DFT results

r²SCAN+rVV10 predicts that Re substituting for Ni in wolframite-type NiMoO4 in P2/c (1 in 4) (remark: not the ground state; doubtful: the result may have an error that comes from the set-up or the analysis) has a largest atomic spin magnetic moment of 1.589 μ_B.